{"formula": "Sc2Ge2S5", "case": "N_{S} defect (next to 6 Ge) in a sheet, 20% N", "xc": "PBE", "remark": "doubtful", "net μ_spin per cell [Bohr magnetons]": 0.249, "maximum atom-resolved spin moment [Bohr magnetons]": 0.056}